Calculated properties

Formula  Symmetry  Case  Method  Remark  Result
Cu2 Pt1(11-20) slab  P-3m1, No. 164  5.4 Å film  PBEsol  -  electronic DOS in a window of about ±0.2 eV centered on the Fermi energy 0.419 states/eV per atom
tetragonal PbTiO3  -  neutral interstitial H atom, 30-atom cell, from the pure elements  PBEsol  -  defect formation energy 1.23 eV
α-Si3N4  -  S-for-N substitution (site 4 of 4), 1 in 16  PBEsol  doubtful: the moment doesn't fit the electron count, so bands are partly filled on this k-mesh  total magnetization of the cell 0.721 μ_B; maximum spin magnetic moment on a single atom 0.040 μ_B
Pt1 Y2 Zn1(110) slab  P4/mmm, No. 123  7.5 Å film  PBEsol  -  electronic DOS in a window of about ±0.2 eV centered on the Fermi energy 0.760 states/eV per atom
WMo2S6  -  neutral S vacancy in a sheet, 36-atom cell  GFN1-xTB (tight binding)  -  calculated largest eigenvalue gap in the neighborhood of the Fermi level 1.046 eV; calculated highest occupied to lowest unoccupied eigenvalue gap 1.046 eV
zinc-blende BP  F-43m, No. 216  neutral P vacancy, 32-atom cell, B-rich  PBEsol  -  defect formation energy 5.07 eV
Ga1 In3 S2 Se2  P3m1, No. 156  neutral S vacancy (next to 3 In), 32-atom cell, from the pure elements  PET-MAD-S 1.6 (machine-learned potential)  doubtful: it includes the strain energy of another functional's geometry  defect formation energy 2.77 eV
Ge2 Si2 Ta1 W1  -  (100)-oriented film, about 8 Å thick (on the ordered crystal's own axes), with Zr for the outermost Ge  PBE  -  work function φ 3.12 eV
Ta4 Zn5  I4/mmm, No. 139  Ag-for-Zn substitution (12-fold site), 10% Ag  PBE  -  cell parameter a 9.297 Å; lattice constant c 3.455 Å; average distance from the impurity site to the 12 nearest atoms 2.928 Å; lattice volume change on a per-atom basis 1.162 %
Hg2 Li3 Mg3  P-6m2, No. 187  neutral antisite Li on the Mg sublattice, 24-atom cell, from the pure elements  PBEsol  -  defect formation energy -0.12 eV
Ni1 Pt1(11-20) slab  P-6m2, No. 187  5.4 Å film  PET-OMat-S (machine-learned potential)  -  surface energy γ 2.14 J/m2
Bi1 Sb1 Te3  P21/m, No. 11  -  PET-OMat-S+D3(BJ) (machine-learned potential)  -  cell volume per atom 32.9 A^3/atom